[PBEsol] tetragonal LaRu2GeP (No. 107), -1% equibiaxial strain in (001): lowest zone-centre optic mode frequency (negative when imaginary) = 118.9 cm⁻¹